Calculated properties

At the r2SCAN level, ZrTi2NbVN5 (No. 160) shows a rigidity modulus of 151 GPa and a Young modulus of 382 GPa.
At the r2SCAN level, Ag3VO4 (R-3) shows a rigidity modulus of 6 GPa and a Young modulus of 18 GPa.
At the r2SCAN level, LuCoIn2 (Cmcm) shows a rigidity modulus of 35 GPa and a Young modulus of 93 GPa.
According to r2SCAN, Lu3InC (No. 221) has a rigidity modulus of 81.5 GPa and a Young modulus of 190 GPa.
According to r2SCAN+U, KFePdF6 (I4/mmm) has a rigidity modulus of 31 GPa and a Young modulus of 83 GPa.
At the r2SCAN level, K2CaSc2Te5 (No. 160) shows a rigidity modulus of 20 GPa and a Young modulus of 49 GPa.
At the r2SCAN+U level, Na2FeOsO6 (No. 14) shows a rigidity modulus of 77 GPa and a Young modulus of 193 GPa.
According to r2SCAN, LiCo2Al (No. 139) has a rigidity modulus of 70 GPa and a Young modulus of 175 GPa.
At the r2SCAN+rVV10 level, K4HgP2 (No. 166) shows a rigidity modulus of 9 GPa and a Young modulus of 24 GPa.
At the r2SCAN+U level, Mo2O3(OH) (No. 1) shows a rigidity modulus of 76 GPa and a Young modulus of 197 GPa.
According to r2SCAN, ZnMnO2 (No. 156) has a rigidity modulus of 31 GPa and a Young modulus of 87 GPa.
According to r2SCAN+U, KMgMnF6 (No. 66) has a rigidity modulus of 39 GPa and a Young modulus of 101 GPa.
At the r2SCAN+U level, vanadium dioxide (No. 61) shows a rigidity modulus of 96 GPa and a Young modulus of 252 GPa.
According to r2SCAN+rVV10, HC(NH2)2FeS2 (No. 2) has a rigidity modulus of 7 GPa and a Young modulus of 18 GPa.
According to PBEsol, TiTa2FeCoGeC3 (No. 99) has a rigidity modulus of 147 GPa and a Young modulus of 371 GPa.
According to r2SCAN, Fe7Al (No. 200) has a rigidity modulus of 63 GPa and a Young modulus of 165 GPa.
According to r2SCAN, Ni2VTe2 (P4mm) has a rigidity modulus of 39 GPa and a Young modulus of 99 GPa.
According to r2SCAN, Be4Si2BPN8 (No. 1) has a rigidity modulus of 208 GPa and a Young modulus of 490 GPa.
At the r2SCAN+rVV10 level, NaZnBi (No. 186) shows a rigidity modulus of 27 GPa and a Young modulus of 66 GPa.
According to r2SCAN, Li3Y2InF12 (P2/c) has a rigidity modulus of 29 GPa and a Young modulus of 77 GPa.
At the r2SCAN level, BaMg2Sb2 (No. 164) shows a rigidity modulus of 27 GPa and a Young modulus of 67 GPa.
According to r2SCAN, alumina (No. 60) has a rigidity modulus of 164 GPa and a Young modulus of 406 GPa. In the lab, Al2O3 (R-3c) shows a Young's modulus of 390 GPa (99.5% Al2O3 ceramic). In the lab, Al2O3 (α (corundum), R-3c) shows a shear modulus of 162 GPa (ceramic, 99.9% pure).
According to r2SCAN, CaHg2F6 (No. 162) has a rigidity modulus of 15 GPa and a Young modulus of 41 GPa.
At the r2SCAN level, ZnMoN2 (No. 160) shows a rigidity modulus of 117 GPa and a Young modulus of 304 GPa.
According to r2SCAN+rVV10, ZnGeSb2 (No. 51) has a rigidity modulus of 28 GPa and a Young modulus of 73 GPa.
At the r2SCAN level, HfTiWAu (P4/nmm) shows a rigidity modulus of 59.6 GPa and a Young modulus of 161 GPa.
According to r2SCAN, LiSi3N4 (No. 36) has a rigidity modulus of 119 GPa and a Young modulus of 288 GPa.
According to r2SCAN, CoAlB4 (No. 55) has a rigidity modulus of 92 GPa and a Young modulus of 241 GPa.
According to r2SCAN, CeSm2Ru2 (No. 15) has a rigidity modulus of 26 GPa and a Young modulus of 69 GPa.
At the r2SCAN+rVV10 level, half-Heusler HfOsTe shows a rigidity modulus of 74 GPa and a Young modulus of 193 GPa.
According to r2SCAN, LiTcO4 (Cmcm) has a rigidity modulus of 22 GPa and a Young modulus of 52 GPa.
At the r2SCAN+U level, La3Mg4Sb5O21 (No. 1) shows a rigidity modulus of 90 GPa and a Young modulus of 226 GPa.